DFT results

monoclinic ZrO2 (P21/c, monoclinic), Fe substitutional on Zr, defect conc. 1E20/cm3, q = -1, 5 unpaired e⁻, excl. free-carrier scattering; PBEsol (partly with r2SCAN force constants) + T-matrix and Boltzmann transport (remark: the same calculation in r2SCAN missed its lab check on dopants that give free carriers; the defect's scattering is probably a little low; leaves out scattering by the defect's spin or reorientation; the host's anharmonic force constants fit less well than usual); mode-averaged phonon-defect scattering rate at 1.5 THz with only the interatomic force constants (IFCs) perturbed 3.8 ns⁻¹; mode-averaged phonon-defect scattering rate at 2 THz with only the interatomic force constants (IFCs) perturbed 20 ns⁻¹; mode-averaged phonon-defect scattering rate at 3 THz with only the interatomic force constants (IFCs) perturbed 98 ns⁻¹; mode-averaged phonon-defect scattering rate at 4 THz with only the interatomic force constants (IFCs) perturbed 91 ns⁻¹; mode-averaged phonon-defect scattering rate at 6 THz with only the interatomic force constants (IFCs) perturbed 80 ns⁻¹; mode-averaged phonon-defect scattering rate at 8 THz with only the interatomic force constants (IFCs) perturbed 100 ns⁻¹
intermetallic Cu2Al3 (P-3m1, trigonal), unsupported nanowire of diameter 0.47 nm with its axis along [2-1-10], made, wire stoichiometry Al3Cu2, 5 atoms in the 1D unit cell; RPBE on rescaled r2SCAN geometries (remark: this method missed its lab check on elements' work functions; run without spin, though it may be magnetic); workfunction ϕ 3.85 eV